Simulation summary

Crystal & System & Method & Remark & Result \\
\hline
first transition state in the aqueous cleavage of the Si-O bond of Si(OH)2(O⁻)-OSiH3 (a cluster model of SiO2 in an alkali) by F⁻ & 3 further explicit waters, etchant at 1 mol/L, associative path; at this point: Si-F forms & B3LYP-D4/C-PCM & continuum solvation is poor at so high a charge & Si-O bond distance (bond to the leaving group) 1.731 Å; magnitude of the unstable-mode frequency 177 cm⁻¹; Si···F distance for the bond being formed 2.078 Å; angle between the incoming and leaving groups at the reaction center 168 deg \\
second transition state in the aqueous cleavage of the Si-O bond of Si(CH3)(OH)2-OSiH3 (a cluster model of a low-k organosilicate) by water (helped by ethylenediamine) & 3 further explicit waters, etchant at 1 mol/L, associative path; at this point: Si-O breaks & B3LYP-D4/C-PCM & - & Si-O bond distance (bond to the leaving group) 2.253 Å; magnitude of the unstable-mode frequency 163 cm⁻¹ \\
third intermediate in the aqueous cleavage of the Si-O bond of Si(OH)F2-OSiH3 (a cluster model of SiO2) by HF2⁻ & 3 further explicit waters, etchant at 1 mol/L, associative path; at this point: adduct & B3LYP-D4/C-PCM & - & Si-O bond distance (bond to the leaving group) 1.935 Å \\
the intermediate in the aqueous cleavage of the Si-O bond of Si(CH3)(OH)2-OSiH3 (a cluster model of a low-k organosilicate) by H2PO4⁻ & 3 further explicit waters, etchant at 1 mol/L, associative path; at this point: adduct & B3LYP-D4/C-PCM & - & Si-O bond distance (bond to the leaving group) 1.801 Å \\
second transition state in the aqueous cleavage of the Si-O bond of SiH(OH)2-OSiH3 (a cluster model of hydrogen silsesquioxane) by F⁻ & 3 further explicit waters, etchant at 1 mol/L, associative path; at this point: Si-O breaks & B3LYP-D4/C-PCM & - & Si-O bond distance (bond to the leaving group) 2.479 Å; magnitude of the unstable-mode frequency 93 cm⁻¹ \\
third transition state in the aqueous cleavage of the Si-O bond of Si(OH)3-OH by HF with acetic acid & 3 further explicit waters, etchant at 1 mol/L, its parts already together, associative path; at this point: Si-O breaks & B3LYP-D4/C-PCM & - & Si-O bond distance (bond to the leaving group) 2.221 Å; magnitude of the unstable-mode frequency 142 cm⁻¹ \\
intermediate in the aqueous cleavage of the Si-O bond of Si(OH)3-OSiH3 (a cluster model of SiO2) by water (helped by NH3) & 3 further explicit waters, etchant at 1 mol/L, associative path; at this point: adduct & B3LYP-D4/C-PCM & - & Si-O bond distance (bond to the leaving group) 1.777 Å \\
first intermediate in the aqueous cleavage of the Si-O bond of Si(OH)2-O in the ring Si(OH)2O(SiH2O)2 (a cluster model of strained SiO2) by water (helped by H3PO4) & 3 further explicit waters, etchant at 1 mol/L, associative path; at this point: adduct & B3LYP-D4/C-PCM & - & Si-O bond distance (bond to the leaving group) 1.660 Å \\
first intermediate in the aqueous cleavage of the Si-O bond of SiF3-OSi(OH)3 (a cluster model of SiO2) by H3PO4 with H3O⁺ & 3 further explicit waters, etchant at 1 mol/L, its parts already together, associative path; at this point: adduct & B3LYP-D4/C-PCM & - & Si-O bond distance (bond to the leaving group) 1.636 Å \\
first intermediate in the aqueous cleavage of the Si-O bond of SiF3-OPO(OH)2 (a cluster model of phosphosilicate glass) by water & 3 further explicit waters, in pure water, associative path; at this point: adduct & B3LYP-D4/C-PCM & - & Si-O bond distance (bond to the leaving group) 1.652 Å \\
the first intermediate in the aqueous cleavage of the Si-O bond of Si(OH)3-OSn(OH)3 (a cluster model of a silicate of Sn) by acid hydrolysis with H3O⁺ & 3 further explicit waters, etchant at 1 mol/L, associative path; at this point: adduct & B3LYP-D4/C-PCM & - & Si-O bond distance (bond to the leaving group) 1.761 Å \\
the first transition state in the aqueous cleavage of the Si-O bond of Si(OH)3-OSiH3 (a cluster model of SiO2) by HCl & 3 further explicit waters, etchant at 1 mol/L, its parts already together, associative path; at this point: Si-Cl forms and 2 H transfers & B3LYP-D4/C-PCM & - & Si-O bond distance (bond to the leaving group) 1.831 Å; magnitude of the unstable-mode frequency 312 cm⁻¹; Si···Cl distance for the bond being formed 2.323 Å; angle between the incoming and leaving groups at the reaction center 179 deg \\
reactant-side complex in the vapor-phase reaction between Si(OCH₃)₃(CH₂CH₂CH₃) and SiH(OSiH₃)₃ (product Si(OCH₃)₂(CH₂CH₂CH₃)(Si(OSiH₃)₃), byproduct CH₃OH) & singlet; second reactant: a molecular model of a hydride; surface modeled: silica & ωB97X-D3(BJ) & - & Si–O separation for the bond that undergoes scission in the reaction 1.65 Å; Mayer bond order of the Si–O bond broken in the reaction 1.09; H–Si separation for the bond that undergoes scission in the reaction 1.47 Å; Mayer bond order of the H–Si bond broken in the reaction 0.97; internuclear distance R(Si–Si) of the bond created by the reaction 4.16 Å; Si–Si Mayer bond order (bond formed in the reaction) 0.00 \\
third transition state (TS3) in the mechanism by which HF breaks the Si–O bond of SiF₃-OSiH₃ (a cluster representing SiO₂) in water & 3 further explicit waters, etchant at 1 mol/L, associative path; at this point: H transfer & B3LYP-D4/C-PCM & - & Si-O bond distance (bond to the leaving group) 1.806 Å; magnitude of the unstable-mode frequency 563 cm⁻¹ \\
first transition state in the aqueous cleavage of the Si-O bond of Si(NH2)(OH)2-OSiH3 (a cluster model of silicon oxynitride) by water & 3 further explicit waters, in pure water, associative path; at this point: Si-O forms and 2 H transfers & B3LYP-D4/C-PCM & - & Si-O bond distance (bond to the leaving group) 1.657 Å; magnitude of the unstable-mode frequency 878 cm⁻¹; Si···O distance for the bond being formed 1.955 Å; angle between the incoming and leaving groups at the reaction center 89 deg \\
third transition state in the aqueous cleavage of the Si-O bond of Si(OSi(OH)3)2F-OSi(OH)3 (a cluster model of SiO2) by HF & 3 further explicit waters, etchant at 1 mol/L, associative path; at this point: Si-O breaks & B3LYP-D4/C-PCM & - & Si-O bond distance (bond to the leaving group) 2.170 Å; magnitude of the unstable-mode frequency 84 cm⁻¹ \\